Simulation summary

| Formula | Symmetry | System | Functional | Remark | Result |
|---|---|---|---|---|---|
| C4H7N3Se2 | P21/c | - | rVV10 | without LO-TO splitting | maximum zone-center phonon frequency (no LO-TO splitting) 3300 cm-1 |
| Hf₂InGe | P4/mmm | - | PET-OMat-S (machine-learned potential) | - | minimum optical phonon frequency ω_min at the Γ point (imaginary modes negative) 52.46 cm-1 |
| PdSnSe₄ | C2/m | C2/m starting geometry | rev-vdW-DF2 | - | minimum optical phonon frequency ω_min at the Γ point (imaginary modes negative) 76.64 cm-1 |
| TaPt₃ | I4/mmm | - | r2SCAN meta-GGA | - | bulk modulus B_0 282 GPa |
| FeCo₂PtNi₄ | Pmmm | - | HSE06 hybrid DFT | - | ΔE_f -0.27 eV atom⁻¹ |
| VCu₃ | Fm-3m | - | PET-OMat-S (machine-learned potential) | - | elastic tensor component C44 113.6 GPa; isotropic Poisson ratio (VRH) 0.353; polycrystalline longitudinal sound velocity 5.250 km/s; transverse acoustic velocity v_T in polycrystalline form 2.501 km/s; θ_D from elastic constants 363.4 K |
| Al₂TeSe₄ | C2/m | - | rVV10 | without LO-TO splitting | maximum zone-center phonon frequency (no LO-TO splitting) 417 cm-1 |
| Cu₃AsS₂Se₂ | Fmm2 | +1.6% equibiaxial strain in (100) | DFT (PBEsol) | - | average DOS within approximately ±0.2 eV of the Fermi level 0.318 states/eV per atom; elastic strain energy 3.722 meV atom⁻¹; average in-plane stress (tensile positive) 1.940 GPa |
| ordered Sn₀.₂₅Ge₀.₇₅Se₀.₇₅Te₀.₂₅ | Pm | - | GW (G0W0@PBE) | - | calculated E_g 0.80 eV |
| TiNb₂Ge | Cmcm | - | AM05 | - | average DOS within approximately ±0.2 eV of the Fermi level 0.767 states/eV per atom |
| Cd₅ZnS₃Se₃ | P3m1 | -1.5% equibiaxial strain in (10-10) | TPSS | - | direction-averaged hole mass m_h (harmonic mean) 0.299 m_0 |
| TlMgSbBr₆ | P312 | P = 0.5 GPa | HSE06 hybrid DFT | - | CBM effective mass 1.02 m_0 |
| SrSiCl₆ | Fm-3m | - | PBEsol+D3 | - | calculated E_g 2.62 eV |
| CsLaSi2O6 | P4/mmm | - | HSE06 hybrid DFT | - | calculated lowest direct bandgap 2.973 eV |
| tin ditelluride | Pa-3 | Pbca prior to optimization | rVV10 | - | bulk modulus B_0 31 GPa |
| Co3AgCu4 | Cm | - | HSE06 hybrid DFT | doubtful: it includes the strain energy of another functional's geometry | ΔE_f 0.12 eV atom⁻¹ |